Calculated properties

Task: estimate the PBEsol ΔSCF on r2SCAN+rVV10 geometries result for an O atom (in O2S; bonded to S) of reacted SO2 (turned into CH3O2S (with CH3 from the slab, on Si)) on α-cristobalite SiO2 (101) with a trimethylsiloxy grafting density of 2.4 nm⁻² and a surface OH density of 2.4 nm⁻² (surface coverage 0.61 nm⁻²) (remark: not checked against measurements; one of several forms of this termination; other products may be lower).
Answer: core-level O 1s binding-energy shift (relative to O bonded to S in gaseous SO2) -3.83 eV

Task: estimate the HSE06 ΔSCF on r2SCAN+rVV10 geometries result for an O atom (in Br2HOTi; bonded to H and Ti, and to Ti of the surface) of the adsorbed product of the step O-TiBr3* + H2O → O-TiBr2(OH)* + HBr (earlier: TiBr4 binds at O-H and loses Br as HBr) on anatase TiO2(001) hydroxylated to 4.7 terminal OH groups/nm² (surface coverage 0.78 nm⁻²) (remark: not checked against measurements; the real surface's full reconstruction is left out; the product may have lower forms).
Answer: core-level O 1s binding-energy shift (relative to O bonded to 2 H in gaseous H2O) -2.51 eV

Task: estimate the LAK ΔSCF on r2SCAN geometries result for an O atom (bonded to 4 Hf at 2.15 to 2.74 Å; 2.0 Å from the defect's centre; 3.9 Å into the monoclinic HfO2(010) from the electrode's outer plane) at an O vacancy (4.4 Å into the monoclinic HfO2(010) from the electrode's outer plane) in a stack of monoclinic HfO2(010) with tungsten(110) top and bottom electrodes (remark: atoms' shifts narrowly missed their lab check; one small model of the interface; a lower structure may be missing).
Answer: core-level O 1s binding-energy shift (relative to the same atom without the defect) 0.36 eV

Q: What does PBEsol ΔSCF on HSE06 geometries give for an O atom (bonded to 2 Si at 1.63 Å with an angle of 151°; 6.0 Å from the defect's centre; 5.0 Å into the amorphous SiO2 from the other interface) at interstitial H (charge +1; 4.7 Å into the amorphous SiO2 from the interface) in a stack of SiO2/Si(001) under 1.5% biaxial tension (remark: atoms' shifts narrowly missed their lab check; one small model of the interface)?
A: The core-level O 1s binding-energy shift (relative to the same atom without the defect) is 0.42 eV, the initial-state part of the O 1s shift (relative to the same atom without the defect) is 0.41 eV and the final-state (screening) part of the O 1s shift (relative to the same atom without the defect) is 0.01 eV.